Calculated properties

[rev-vdW-DF2] the reaction RuH2(PF3)2* → RuH(PF3)2* + H* on Al/Ru-terminated RuAl(110) (remark: this method missed its lab check; a bond is so stretched that an adsorbate may be little more than its pieces; a ligand is bound by another atom than usual): activation energy (Ea) relative to the adsorbed reactant state = 0.30 eV
[r2SCAN+rVV10] ZrF₄ in the amorphous phase, ligand transfer F* + Hhfac → hfac* + HF, which hands hfac to a top Zr atom (originally bonded to 6 F), in-plane supercell area: 1.39 nm2 (remark: this method missed its lab check on barriers; one site of one small amorphous model; other bonds change too; the saddle may be that of another motion): overall activation barrier including product desorption (maximum energy increase from any state to a subsequent one) = 1.26 eV
[LAK on r2SCAN geometries] indium gallium oxide (amorphous, 1 In per 1 Ga), O atom (bonded to 2 In and 1 Ga; 3.50 Å from the defect) at interstitial H (charge -1; as a hydroxyl; nearest metals Ga at 2.3 Å, In at 2.6 Å, In at 2.7 Å, Ga at 2.7 Å and Ga at 2.7 Å) (remark: such values missed their lab check; a learned potential made the glass; metals trap two of the electrons, and in HSE06 such forms are almost never as stable as charge +1; includes a lasting rearrangement of the glass): C_Q(¹⁷O) = 4.61 MHz
[r2SCAN on r2SCAN+rVV10 geometries] bare Co(0001), surface Co atom (bonded to 9 Co, and to C of the adsorbate; 0.4 Å above the adsorbate-free surface's top heavy atom) beside intact adsorbed 1,3-dimethylimidazol-2-ylidene, coverage 1.19 per nm²: ground-state Bader charge of Co = 0.09 e, Bader charge of Co with the core hole (hole charge included) = 0.00 e, Co local magnetic moment (spin part, ground state) = 1.59 μ_B, local spin moment ms(Co) with the core hole present = 0.42 μ_B
[r2SCAN+rVV10] TiN/Al₀.₆₇Sc₀.₃₃N/TiN stack in short circuit ((0001)-oriented wurtzite film, Ti-terminated (111) electrodes), 8 cation planes thick, ordered alloy with zigzag chains of the rarer cation, rock-salt TiN strained to fit the film, abrupt single-domain model, with Hf in place of all the outermost cations at its top interface, polarized toward the top interface, planes counted from the interface that the polarization points away from (remark: not checked against measurements; the electrode is strained by up to 5.6%): out-of-plane polar displacement of cations relative to anions in cation layer 7 = 0.50 Å, out-of-plane polar displacement of cations relative to anions in cation layer 8 = 0.20 Å
[ωB97M(2) with measured sublimation enthalpies and rev-vdW-DF2's formation energy of the solid] reaction MoO2Cl2(g) + 5 SiH2I2(g) → MoSi2(s) + SiCl2(g) + 2 SiO(g) + 5/2 H2(g) + 5 HI(g) + 5 I(g) (remark: the same calculation in ωB97M-V missed its lab check): ΔHr at 298 K = 12.56 eV
[r2SCAN+rVV10//rev-vdW-DF2] reaction Rh(EtCp)(chd)* → Rh(chd)* + (EtCp)* on Rh(211), chd: 1,3-cyclohexadiene (remark: the same calculation in rev-vdW-DF2 missed its lab check; an adsorbate's ring lies on the surface, and has nearly left its metal; DFT didn't follow the whole path; the saddle is mainly another motion than the bond's breaking; the slab's lower magnetic state isn't used): activation energy (Ea) relative to the adsorbed reactant state = 0.18 eV
[rev-vdW-DF2] Sn_6/SiO₂(101) (α-cristobalite, 2.4 OSiMe3 nm⁻², 2.4 OH nm⁻²), no reaction with the surface (remark: the same calculation in r2SCAN+rVV10 missed its lab check; may include a change of the surface itself; the flat form isn't level): heaped or upright form energy, taken relative to the flat-lying form = -1.45 eV
[r2SCAN+rVV10] HfCp(NMe2)3 on bare Cu(100), molecular adsorption, coverage 0.99 nm⁻² (remark: this method missed its lab check): adsorption energy (negative if bound) = -1.67 eV
[HSE06 on r2SCAN geometries] gallium zinc oxide (amorphous, 5 Ga per 1 Zn), Ga atom (bonded to 4 O; 3.90 Å from the defect) at an O vacancy holding one H (charge -1; as H on metal; the missing O was bonded to 3 Ga; nearest metals Ga at 1.5 Å, Ga at 1.5 Å, Ga at 1.8 Å, Ga at 3.3 Å and Ga at 3.5 Å) (remark: such values missed their lab check; a learned potential made the glass; metals trap two of the electrons): ⁷¹Ga NMR quadrupolar coupling parameter C_Q = -13.4 MHz
[RPBE] Al diffusion along the coincidence interface of Mo(110) with Ta-terminated WC-type TaN(0001), matched at 15:14 surface cells, rotated by 0.4°, TaN strained by 1.4% and -0.7% (remark: the same calculation in r2SCAN missed its lab check; an idealized interface): relative energy of substitutional Al, referenced to the most stable Al state there = 0.00 eV, substitutional aluminum–molybdenum vacancy pair energy relative to the most stable aluminum state there = 2.53 eV
[r²SCAN] amorphous InGaZnO_x (In/Ga/Zn molar ratio 1/2/1), O atom (bonded to 1 In, 1 Ga and 2 Zn; 2.76 Å from the defect) at an O vacancy holding one H (charge +1; as H on metal; the missing O was bonded to 2 In and 1 Ga; nearest metals Ga at 1.9 Å, In at 2.3 Å, In at 2.3 Å, Zn at 3.0 Å and In at 3.7 Å) (remark: not checked against measurements; a learned potential made the glass; without the cell's charged background, about 0.2 eV higher per unit of positive charge; with the core hole its sign may differ): initial-state O 1s binding energy relative to the average for oxygen in the defect-free film = 0.19 eV, initial-state O 1s core-level binding energy shift relative to the same atom in the defect-free structure = 0.01 eV
[transition-state theory on HSE06-D3(BJ)//r2SCAN+rVV10 with a CCSD(T) cluster correction] H-covered diamond(111), reaction SiH3(g) + H* → SiH4(g) (abstraction by a radical) at a surface C atom, 0.88 nm² cell (remark: r2SCAN+rVV10 missed its lab check on barriers): lg(r/s⁻¹) per free surface site, gas → TS, 1 Torr, 700 °C = 1.5, lg(r/s⁻¹) per free surface site, gas → TS, 1 Torr, 900 °C = 2.1, lg(r/s⁻¹) per free surface site, gas → TS, 1 Torr, 1100 °C = 2.6
[r²SCAN] gallium zinc oxide (amorphous, 2 Ga per 1 Zn), Ga atom (bonded to 4 O; 3.73 Å from the defect) at interstitial H (charge -1; as H on metal; nearest metals Ga at 1.5 Å, Ga at 2.6 Å, Ga at 2.8 Å, Ga at 3.1 Å and Zn at 3.1 Å) (remark: such values missed their lab check; a learned potential made the glass; usually not the lowest form at this charge; includes a lasting rearrangement of the glass): ⁷¹Ga NMR quadrupolar coupling parameter C_Q = 16.0 MHz, quadrupolar asymmetry parameter ηQ = 0.57
[rev-vdW-DF2] a bilayer of GaSe-type GaInTe2 (Te-Ga-In-Te from the bottom) on GaSe-type GaInTe2 (Te-In-Ga-Te from the bottom) sliding from AbbA BccB to AbbA CaaC stacking, sites lettered from the bottom, anions in capitals (remark: not checked against measurements; sensitive to the choice of valence shells): interlayer binding energy Eb = 15.53 meV Å⁻², barrier to relative in-plane translation of the layers = 23.67 meV per unit cell, interlayer sliding barrier per unit area = 1.546 meV Å⁻², ideal interlayer shear strength = 321 MPa
[LDA on r2SCAN+rVV10 geometries] a free-standing (001) film of 6 cation layers cut from antipolar orthorhombic (Pbca) HfO2, indexed on a 10.0 × 5.2 × 5.0 Å cell, bare, doped with 1 Ti for Hf per 52 Å² cell, dopants in the outermost cation layer (remark: the same calculation in r2SCAN+rVV10 missed its lab check): dopant segregation energy from the center of the film (negative when segregation is favored) = -1.075 eV per Ti
[HSE06//r2SCAN+rVV10] initially bare α-Al2O3(1-102), after replacing 8.2 O per nm² by S, 1.22 nm² cell (remark: a rebuilt layer, which a real surface needn't reach): vacuum-referenced VBM of the slab's upper half = -7.35 eV, conduction band edge of the slab's upper half on the absolute (vacuum) scale = -3.27 eV
[r²SCAN] indium gallium oxide (amorphous, 1 In per 2 Ga), O atom (bonded to 1 In and 2 Ga at 1.88 to 2.11 Å), melt-quench model no. 5, without defects (remark: such values missed their lab check; a learned potential made the glass): C_Q(¹⁷O) = 4.43 MHz, quadrupolar asymmetry parameter ηQ = 0.27
[r²SCAN] zirconium diboride (P6/mmm, no. 191), Na in an interstitial position (remark: not checked against measurements; may not be converged with the cell's size): heat of solution of Na from bulk sodium = 11.49 eV
[GGA-PBEsol] Si(100)-(2×1):H,OH (one of each per dimer, OH at the same end of every dimer in a row), band of the Mo-O stretch of O bonded to Mo and Si (mixed with the Si-O stretch of O bonded to Mo and Si; one mode per cell) at the reacting site after the step O-H* + MoO2Cl2 → O-MoO2Cl* + HCl, slab model with a cell area of 1.2 nm² (remark: not checked against measurements; the product may have lower forms): infrared intensity per cell for polarization perpendicular to the surface = 0.4 km/mol
[r2SCAN on r2SCAN+rVV10 geometries] hydroxylated monoclinic ZrO₂ (-111) facet with 4.5 μ-OH groups per nm², C atom (bonded to 2 H and 2 C; one of 2 alike) of intact adsorbed Ru(EtCp)2, surface coverage 0.75 nm⁻²: ground-state Bader charge of C = 0.05 e, Bader charge of C with the core hole (hole charge included) = -1.10 e, ΔN_Bader of the adsorbate (core-hole state minus ground state, overestimates charge transfer) = 0.06
[LDA on r2SCAN+rVV10 geometries] freestanding HfO₂ membrane with (001) faces and 6 cation layers, derived from the polar oIII polymorph (Pca2_1), [001] polar axis, 1×2 in-plane cell, 2 × (OH⁻ added to the positive side, H⁺ to the negative side), 1 × Hf→Be substitution and 1 × O vacancy in each 52 Å² cell, dopants at mid-thickness (remark: not checked against measurements; includes a rearrangement of a face; sensitive to the arrangement of H; its sign can depend on which middle layer the dopants took): dopant-induced shift in the vacuum-level step ΔE_vac (P+ surface minus P− surface) = -1.61 eV
[LAK on r2SCAN geometries] Zn2SnO4 (P4122) with Ga on 3.12% of the Zn sites (7.7×10²⁰ cm⁻³), periodic array of neutral dopants, site beside 6 O, at the undoped r2SCAN lattice, site symmetry 2, no spin-orbit coupling (remark: the same calculation in HSE06 missed its lab check; another form is close in energy, and other methods may prefer it): c-axis optical effective mass of the undoped host at the same electron density in the rigid-band approximation = 0.403 m_e, in-plane (⊥ c) electron optical mass for the rigid-band host at equal carrier concentration = 0.398 m_e
[BEEF-vdW + harmonic transition-state theory on rescaled rev-vdW-DF2 geometries and vibrations] inward migration of atomic oxygen at the (0001) surface of titanium, 1.9 O/nm², most stable surface site → most stable subsurface site within the top 2.15 Å (remark: the same calculation in rev-vdW-DF2 missed its lab check; magnetic, but relaxed without spin): log₁₀ rate constant (s⁻¹) at 200 °C = -5.6, log₁₀ rate constant (s⁻¹) at 300 °C = -2.4, log₁₀ rate constant (s⁻¹) at 400 °C = -0.1
[LAK on r2SCAN geometries] amorphous In-Ga-Zn oxide (In:Ga:Zn = 2:1:3), O atom (bonded to 1 In and 2 Zn; 3.55 Å from the defect) at interstitial H (charge -1; as H on metal; nearest metals Ga at 1.6 Å, In at 2.1 Å, In at 2.9 Å, Zn at 3.4 Å and Ga at 3.7 Å) (remark: such values missed their lab check; a learned potential made the glass; usually not the lowest form at this charge; includes a lasting rearrangement of the glass): C_Q(¹⁷O) = 3.39 MHz
[HSE06 on r2SCAN geometries] amorphous InGaZnO_x (In/Ga/Zn molar ratio 1/3/6), hydroxyl's H at an O vacancy holding two H (charge +2) (remark: such values missed their lab check, which had only other elements; a learned potential made the glass; some sites aren't minima in HSE06; some sites include a lasting rearrangement of the glass): site-averaged ²H NMR quadrupolar coupling magnitude C_Q (8 sites) = 0.238 MHz, min abs(C_Q) for ²H over 8 sites = 0.183 MHz, largest ²H NMR quadrupolar coupling magnitude C_Q in a set of 8 sites = 0.286 MHz, standard deviation (1σ) of the magnitude of the ²H quadrupolar coupling constant C_Q over 8 sites = 0.032 MHz
[HSE06 on r2SCAN geometries] amorphous InGaZnO_x (In/Ga/Zn molar ratio 5/1/6), In atom (neighbours O at 2.06, 2.10, 2.16, 2.23 and 2.37 Å; nearest metal Zn at 3.14 Å; 4.61 Å from the defect) at an O vacancy (charge +1; the missing O was bonded to 2 In and 2 Zn; nearest metals Zn at 2.1 Å, In at 2.1 Å, Zn at 2.2 Å, In at 2.3 Å and Ga at 3.7 Å) (remark: a learned potential made the glass; the structure isn't a minimum in HSE06; it may ionize in a larger cell; this form is never the stable one in HSE06): s-orbital spin population in the atom's PAW sphere = 0.005 electrons, on-site p spin magnetisation within the PAW radius = 0.002 electrons, d-projected spin population within the atomic PAW sphere = 0.000 electrons
[PW6B95-D3(BJ)//ωB97X-D3(BJ)] the product complex of the gas-phase abstraction Ru(MeCp)2 + O → Ru(cyclo[C(CH2)CHCHCHCH])(MeCp) + OH, triplet (remark: not checked against measurements): relative enthalpy at 298 K (vs. separated reactants) = -106.6 kJ/mol
[r²SCAN] β-gallium(III) oxide (C2/m, no. 12), defect pair of a vacancy on the Ga sublattice and a S substitutional on O, Ga site with 4 O neighbours at a mean 1.84 Å and O site with 3 Ga neighbours at a mean 1.87 Å, magnetic moment 1 μ_B at q = 0 and 0 μ_B at q = -1 (remark: the same atoms are lower as another defect; such barriers missed their lab check, and real ones can be far lower): classical electron trapping barrier from configuration-coordinate potential energy curves, defect charge 0 before capture = 0.02 eV, electron capture barrier from Marcus theory (initial charge state 0) = 0.01 eV
[r2SCAN+rVV10 on rev-vdW-DF2 geometries] clean iridium (111) surface, ordered monolayer of the phosphonic acid C8H19O3P (R-PO(OH)2 → RPO3* + H2, R = octyl), molecules packed at 5.24 per nm², 1 to a cell (remark: not checked against measurements): work function of the bare surface = 5.64 eV
[r²SCAN] niobium disilicide (P6₂22, no. 180), freestanding NW (wire axis ∥ [2-1-10], D = 1.08 nm), 30-atom Nb₁₀Si₂₀ repeat unit (remark: not checked against measurements; partly reconstructed from the ideal cut; magnetic here, unlike the bulk, perhaps spuriously): energy ΔE above the bulk crystalline phase (T = 0 K) = 0.774 eV per atom, excess energy per unit nominal surface area at 0 K = 2.28 J/m²
[PBEsol on HSE06 geometries] 4H-silicon carbide (P6₃mc, no. 186), defect pair of F in an interstitial position and a B substitutional on C, 4H polytype, charge -1, spin 1/2, on the quasi-cubic site of C, about Cs symmetry, nucleus: C with 4 Si at 1.86 to 1.93 Å, 4.49 Å from the atom with the most spin (remark: this charge is never the stable one): ¹³C isotropic hyperfine parameter a_iso = 4.42 MHz, axial component b of the carbon-13 hyperfine tensor (A∥ = a + 2b) = 2.24 MHz, spin density integrated over the atom's Voronoi cell = 0.019 electrons